Simulation summary

compound & symmetry & case & functional & remark & result \\
\hline
a-ZrO$_{2}$/a-Al$_{2}$O$_{3}$ stack & - & O atom (bonded to 3 Zr at 1.98 to 2.24 Å; 0.8 Å from the defect's centre; 1.5 Å into the amorphous ZrO2 from the interface) at an O vacancy (charge +2; 1.9 Å into the amorphous ZrO2 from the interface) in a stack & PBEsol ΔSCF on HSE06 geometries & atoms' shifts narrowly missed their lab check; one small model of the interface; includes a wider rearrangement of the stack; atoms move off their sites; the defect has rebonded away from its first site & core-level shift (CLS) of O 1s from its mean binding energy inside the pristine (defect-free) amorphous ZrO$_{2}$ 0.66 eV; initial-state (IS) core-level shift ΔE$_{IS}$ of O 1s, with the mean binding energy inside the defect-free amorphous ZrO$_{2}$ taken as zero 0.53 eV; O 1s binding energy shift arising from final-state effects, relative to the average line inside the amorphous ZrO$_{2}$ in the absence of the defect 0.13 eV \\
GeO$_{2}$ on (001) germanium & - & O atom (bonded to 2 Ge at 1.76 Å with an angle of 125°; 4.2 Å from the defect's centre; 5.0 Å into the amorphous GeO2 from the interface) at a Ge dangling bond (backed by three O) (charge -1; 3.4 Å into the amorphous GeO2 from the interface) in a stack & PBEsol ΔSCF on HSE06 geometries & atoms' shifts narrowly missed their lab check; one small model of the interface & core-level shift (CLS) of O 1s from its mean binding energy inside the pristine (defect-free) amorphous GeO$_{2}$ -0.42 eV; initial-state (IS) core-level shift ΔE$_{IS}$ of O 1s, with the mean binding energy inside the defect-free amorphous GeO$_{2}$ taken as zero -0.27 eV; O 1s binding energy shift arising from final-state effects, relative to the average line inside the amorphous GeO$_{2}$ in the absence of the defect -0.15 eV \\
a-Al$_{2}$O$_{3}$/a-In$_{3}$GaZn$_{2}$O$_{8}$ stack & - & O atom (bonded to 3 Al at 1.79 to 1.82 Å; 5.3 Å into the amorphous Al2O3 from the interface) in a stack & HSE06 ΔSCF & atoms' shifts narrowly missed their lab check; one small model of the interface & O 1s core-electron binding energy shift (ΔCEBE), with the a-Al$_{2}$O$_{3}$ interior average set to zero 0.04 eV \\
β-Si$_{3}$N$_{4}$ (0001) with surface densities of 6.0 nm⁻² for NH$_{2}$ and 6.0 nm⁻² for NH & - & O atom (in C5CrO5; bonded to C; 2.4 Å above the adsorbate-free surface's top heavy atom; one of 4 alike) of the adsorbed product of the step Cr(CO)6 → Cr(CO)5* + CO, surface coverage 0.67 nm⁻² & PBEsol ΔSCF on r2SCAN+rVV10 geometries & not checked against measurements; the product may have lower forms; less sure, as electrons probably drifted into a level that the hole pulls down & chemical shift ΔE$_{b}$ of the oxygen 1s binding energy relative to oxygen bonded to carbon in Cr(CO)$_{6}$ vapour -2.65 eV \\
amorphous oxide of In and Zn in the atomic ratio 1:1 & - & random atom, undefected & LAK ΔSCF on r2SCAN geometries & not checked against measurements; a learned potential made the glass & mean O 1s core-level binding-energy shift over 56 sites (relative to the O mean in the defect-free film) -0.01 eV; O 1s binding energy minus its mean over O atoms in the defect-free film, lowest of 56 sites -0.49 eV; E$_{b}$(O 1s, highest of 56 sites) − E$_{b}$(O 1s, defect-free film mean) 0.50 eV; 1-sigma scatter of the oxygen 1s core-electron binding energy shift (ΔCEBE) across 56 sites 0.26 eV; average O 1s BE shift for the 3 sites with 2 In and 1 Zn nearest neighbors (vs. the O mean in the defect-free film) -0.21 eV; average O 1s BE shift for the 20 sites with 2 In and 2 Zn nearest neighbors (vs. the O mean in the defect-free film) 0.12 eV \\
Si$_{4}$O$_{5}$N$_{2}$ on (001) silicon & - & O atom (bonded to 2 Si at 1.63 to 1.64 Å with an angle of 135°; 2.8 Å from the defect's centre; 4.4 Å into the amorphous Si4O5N2 from the other interface) at an O vacancy (charge 0; 4.2 Å into the amorphous Si4O5N2 from the interface) in a stack & HSE06 ΔSCF & atoms' shifts narrowly missed their lab check; one small model of the interface & core-level shift (CLS) of O 1s from its mean binding energy inside the pristine (defect-free) amorphous Si$_{4}$O$_{5}$N$_{2}$ -0.34 eV \\
amorphous oxide of In and Ga in the atomic ratio 1:5 & - & O atom (neighbours Ga at 1.84 Å (which has 4 O), Ga at 1.89 Å (3 O), In at 2.48 Å (6 O); 2.78 Å from the defect) at interstitial H (charge -1; as H on metal; nearest metals Ga at 1.6 Å, Ga at 2.9 Å, In at 3.4 Å, In at 3.4 Å and Ga at 3.5 Å) & HSE06 ΔSCF on r2SCAN geometries & not checked against measurements; a learned potential made the glass; usually not the lowest form at this charge; without the cell's charged background, about 0.2 eV higher per unit of positive charge & O 1s core-level shift (CLS) from the mean O binding energy in the pristine film -0.26 eV \\
monoclinic HfO$_{2}$ & P2$_{1}$/c & Si$_{Hf}$–Y$_{Hf}$ center, charge -1, atom: O with 1 Si at 1.64 Å, 1 Hf at 2.22 Å and 1 Y at 2.33 Å, 1.6 Å from the defect & r2SCAN ΔSCF & such values missed their lab check & O 1s core-level shift relative to the same site in the perfect crystal 0.42 eV; O 1s core-level binding energy shift relative to the average over O sites in the perfect crystal 0.18 eV; O 1s BE shift due to initial-state effects, relative to the same lattice site in the pristine bulk 0.03 eV; ΔE$_{B}$(O 1s) due to final-state effects (vs. the same site in the pristine host) 0.39 eV \\